Simulation summary

GGA-PBEsol gives Ga substituting for Hg (5-fold site) in HgTeO3 [P-1] (1 in 8) (remark: doubtful: the moment doesn't fit the electron count, so bands are partly filled on this k-mesh) a theoretical largest energy gap near the Fermi level of 1.436 eV and a theoretical energy of the lowest unoccupied state relative to the highest occupied state of 0.000 eV.